Computed values

When AgAuBa$_{2}$O$_{4}$ [C2/m] is calculated with DFT-r2SCAN, the avg. distance from Au to its 2 NNs is 2.013 Å and the avg. distance from Ag to its 2 NNs is 2.016 Å.
When AgAuBaSe$_{4}$Si [C2] is calculated with DFT-HSE06, the avg. distance from Au to its 2 NNs is 2.459 Å and the avg. distance from Ag to its 2 NNs is 2.566 Å.